First-principles data

Compound; Symmetry; Functional; Remark; Formation energy [eV/atom]
Fe7Co6Ni; P2/m; DFT-PBEsol; doubtful: it includes the strain energy of another functional's geometry; 0.0
tetragonal SrAl₂SnO₆; P4/mmm, No. 123; DFT-r2SCAN; -; -2.5
orthorhombic HfTa₂Nb₂N₅; Amm2, No. 38; DFT (LDA); doubtful: it includes the strain energy of another functional's geometry; -1.8
ZnCd2F2Br4; P4/mmm; DFT (LDA); -; -1.4